Calculated properties

DFT (PBEsol) run on Li2CdSiTe4 [I-42m], under uniaxial strain of -2.25% in the [001] direction finished: calculated band gap = 1.21 eV